DFT results

tetragonal PbNb2GaSb2 [P-4m2] (constrained to the GeNb2GaSb2 lattice) was studied in mBEEF, where its mean density of states in a window of roughly ±0.2 eV centred on EF equals 0.357 states/eV per atom.
Within HSEsol, trigonal SrAl2H2 [P-3m1] is found to have a mean density of states in a window of roughly ±0.2 eV centred on EF of 0.034 states/eV per atom.
Within r2SCAN, Ba2Li [I4/mcm] is found to have a mean density of states in a window of roughly ±0.2 eV centred on EF of 1.546 states/eV per atom, a direction-averaged Drude plasma frequency of 2.326 eV, a ħω_p,ab of 2.369 eV, an intraband plasma energy for polarisation parallel to the c axis of 2.239 eV, an orientation-averaged ρλ product of 26.11 10⁻¹⁶ Ω m² and an in-plane ρ0 × λ (⊥ c) of 26.01 10⁻¹⁶ Ω m².
TaB [Cmcm] was studied in HSE03, where its mean density of states in a window of roughly ±0.2 eV centred on EF equals 0.196 states/eV per atom and its avg. Fermi velocity vF equals 7.057 10⁵ m/s.
cubic ScAuIn [F-43m] was studied in r2SCAN, where its mean density of states in a window of roughly ±0.2 eV centred on EF equals 1.032 states/eV per atom, its avg. Fermi velocity vF equals 2.956 10⁵ m/s, its GH equals 24.35 GPa, its Hill Young's modulus EH equals 67.13 GPa, its elastic constant C11 equals 126.7 GPa and its elastic constant C12 equals 74.62 GPa.
Mg2Ni3Si Laves phase was studied in HSE06, where its mean density of states in a window of roughly ±0.2 eV centred on EF equals 0.243 states/eV per atom.
Within optB86b-vdW, Ta2WN3 [Amm2] is found to have a mean density of states in a window of roughly ±0.2 eV centred on EF of 0.354 states/eV per atom.
Within WC, hexagonal YZnAs [P-6m2] is found to have a mean density of states in a window of roughly ±0.2 eV centred on EF of 0.189 states/eV per atom and an avg. Fermi velocity vF of 4.595 10⁵ m/s.
Within PBEsol, hexagonal BaPtGa [P63/mmc] (remark: doubtful) is found to have a mean density of states in a window of roughly ±0.2 eV centred on EF of 0.652 states/eV per atom.
tetragonal RbCu4S3 [P4/mmm] (constrained to the KCu4S3 lattice) was studied in revTPSS (remark: doubtful: the average over energy may be far from the value at the Fermi level itself, and can even change the other way), where its mean density of states in a window of roughly ±0.2 eV centred on EF equals 0.502 states/eV per atom.
Ta2GaC MAX phase [P63/mmc] was studied in r²SCAN+SOC, where its mean density of states in a window of roughly ±0.2 eV centred on EF equals 0.383 states/eV per atom.
Within HSE06, AuPt [Pmmn] is found to have a mean density of states in a window of roughly ±0.2 eV centred on EF of 0.539 states/eV per atom and an avg. Fermi velocity vF of 6.937 10⁵ m/s.
tetragonal V2NbMo [P4/mmm] was studied in MS0, where its mean density of states in a window of roughly ±0.2 eV centred on EF equals 1.303 states/eV per atom and its avg. Fermi velocity vF equals 4.019 10⁵ m/s.
Within LDA, BaCdAu2Zn [F222] is found to have a mean density of states in a window of roughly ±0.2 eV centred on EF of 0.425 states/eV per atom.
Within r2SCAN, VTaGe4 [C2/m] (at 10 GPa) is found to have a mean density of states in a window of roughly ±0.2 eV centred on EF of 0.311 states/eV per atom.
Within LDA, ZrAgGa2 [P4/mmm] (+3% biaxial strain in the (001) plane) is found to have a mean density of states in a window of roughly ±0.2 eV centred on EF of 0.359 states/eV per atom, an avg. Fermi velocity vF of 6.489 10⁵ m/s and an average of the two in-plane principal stresses (tension taken as positive) of 4.838 GPa.
Within PBEsol, tetragonal CaZrIr2 [P4/mmm] (-3% isotropic strain within the (001) plane) is found to have a mean density of states in a window of roughly ±0.2 eV centred on EF of 0.347 states/eV per atom, an energy relative to the unstrained structure of 25.43 meV per atom and an average of the two in-plane principal stresses (tension taken as positive) of -7.144 GPa.
Within BEEF-vdW, tetragonal WPt3 [P4/mmm] is found to have a mean density of states in a window of roughly ±0.2 eV centred on EF of 0.738 states/eV per atom and an avg. Fermi velocity vF of 5.412 10⁵ m/s.
Within LDA, AuSnSb [P3m1] is found to have a mean density of states in a window of roughly ±0.2 eV centred on EF of 0.428 states/eV per atom and an avg. Fermi velocity vF of 11.38 10⁵ m/s.
Within AM05, Au2Ag [I4/mmm] (on the lattice of Au2In) is found to have a mean density of states in a window of roughly ±0.2 eV centred on EF of 0.275 states/eV per atom and an avg. Fermi velocity vF of 11.91 10⁵ m/s.
Within HSE06, orthorhombic TaGeSi [Cmmm] is found to have a mean density of states in a window of roughly ±0.2 eV centred on EF of 0.246 states/eV per atom.
TiNb2Si6 [C222] was studied in HSE06, where its mean density of states in a window of roughly ±0.2 eV centred on EF equals 0.203 states/eV per atom.
Within r2SCAN, orthorhombic LaInSb2Te6 [Imm2] (remark: doubtful) is found to have a mean density of states in a window of roughly ±0.2 eV centred on EF of 0.355 states/eV per atom.
hexagonal Nd2AuZnSi2 [P-6m2] was studied in r2SCAN, where its mean density of states in a window of roughly ±0.2 eV centred on EF equals 1.598 states/eV per atom, its spin polarisation of the electronic states near the Fermi level equals 93.01 % and its max. atomic spin moment ms equals 3.114 Bohr magnetons.